DFT results

At the rVV10 level, rhombohedral SnTeHBr (R3m) shows a formation enthalpy of -0.1 eV per atom.
According to Stillinger-Weber (force field), CdZn3Se3Te (P3m1) (+0.75% uniaxial strain along [11-20]) has a lowest optical-branch frequency at the BZ center (negative for an imaginary mode) of 44.37 cm-1.